Calculated properties

Q: What does DD-RSH-CAM give for In replacing B in zincblende boron nitride (remark: this charge state isn't settled)?
A: The closest indium–nitrogen distance, charge state +2 is 1.91 Å, the displacement of In from the lattice site in charge state +2 is 0.00 Å, the closest indium–nitrogen distance, charge state 0 is 1.90 Å and the displacement of In from the lattice site in charge state 0 is 0.01 Å.

Q: What does r²SCAN give for In on Al's site in wurtzite AlN [P63mc]?
A: The closest indium–nitrogen distance, charge state 0 is 2.08 Å and the displacement of In from the lattice site in charge state 0 is 0.01 Å.

Q: What does HSE06 give for In on B's site in Al7BN8 [Cm] (an ordered alloy)?
A: The closest indium–nitrogen distance, charge state 0 is 2.11 Å, the displacement of In from the lattice site in charge state 0 is 0.08 Å, the closest indium–nitrogen distance, charge state -2 is 2.20 Å and the displacement of In from the lattice site in charge state -2 is 0.23 Å.